{"formula": "1T-Sc2CCl2", "sg": "No. 164", "xc": "LDA", "computed E_gap [eV]": 0.62}
{"formula": "GaFeTa2O8", "sg": "Cm", "xc": "PBEsol", "heat of formation [eV per atom]": -2.35}
{"formula": "Na2LiSbTe4", "sg": "I-4", "xc": "r2SCAN", "remark": "doubtful: it relaxed to a cell whose proportions differ from the given one's by over 8%", "heat of formation [eV per atom]": -0.63}
{"formula": "Hg3Cd2S2Se3", "sg": "No. 8", "xc": "MACE-MPA-0 (machine-learned potential)", "mean atomic volume [Å3/atom]": 29.1}
{"formula": "C9H5N", "sg": "No. 2", "xc": "rVV10", "computed smallest direct gap [eV]": 2.850}
{"formula": "RaSrBiSbO6", "sg": "F-43m", "xc": "PBEsol", "softest optical mode frequency at q = 0 (negative if unstable) [cm⁻¹]": -153.6, "average ε∞": 5.332, "static refractive index n(0) averaged over directions": 2.309, "optical birefringence (extraordinary minus ordinary)": 0.000}
{"formula": "Al5Rh4Ti", "sg": "No. 123", "case": "-0.75% biaxial strain parallel to (001)", "xc": "PBEsol", "mean density of states in a window of roughly ±0.2 eV centred on EF [states/eV per atom]": 0.337, "total energy per atom referenced to zero strain [meV atom⁻¹]": 1.362, "half-trace of the in-plane stress tensor (compression negative) [GPa]": -1.963}
{"formula": "Rb2MgCdF6", "sg": "Fm-3m", "case": "+1% biaxial strain in the (001) plane", "xc": "HLE16", "remark": "doubtful", "harmonic average of the effective mass of holes over crystal directions [mₑ]": 4.771}
{"formula": "AlFe2Ti", "sg": "No. 123", "case": "-0.75% biaxial strain parallel to (100)", "xc": "WC", "magnetic moment [Bohr magnetons per atom]": 0.04, "lab value": "unstrained AlFe2Ti (phase not stated): saturation moment per atom = 0.0275 μB (4.2 K)"}
{"formula": "spinel CdY2S4", "xc": "PBEsol", "heat of formation [eV per atom]": -1.70}
{"formula": "Pd3NbTa", "sg": "No. 99", "xc": "r2SCAN", "density ρ [g cm⁻³]": 12.20, "mean NN distance [Å]": 2.727, "a [Å]": 3.341, "c-axis lattice parameter [Å]": 14.46, "mean first-shell distance at the Pd site [Å]": 2.777}
{"formula": "zirconium monoboride", "sg": "No. 62", "xc": "HSE06", "computed E_gap [eV]": 0.00, "lab value": "ZrB (cubic, Fm-3m): band gap = 0 eV (a metal, no gap)"}
{"formula": "NiRu2Mo", "sg": "No. 123", "xc": "PBEsol", "mean atomic volume [Å3/atom]": 13.0}
{"formula": "carbon disulphide", "sg": "No. 136", "xc": "HSE06+D3", "density ρ [g cm⁻³]": 1.359, "mean NN distance [Å]": 1.541, "a [Å]": 5.441, "c-axis lattice parameter [Å]": 6.285, "mean first-shell distance at the S site [Å]": 1.541, "lab value": "CS2 (phase not stated): density = 1.5539 g/cm³ (157.5 K)"}
{"formula": "NiInLi2F8", "sg": "No. 65", "case": "P = 6 GPa", "xc": "PBEsol", "remark": "doubtful", "harmonic average of the effective mass of holes over crystal directions [mₑ]": 4.431}
{"formula": "MgCd3S2Te2", "sg": "No. 25", "case": "+1.6% biaxial strain parallel to (100)", "xc": "r2SCAN", "maximum first-shell bond length around magnesium [Å]": 2.775, "out-of-plane strain ε⊥ for the (100) orientation [%]": -1.480}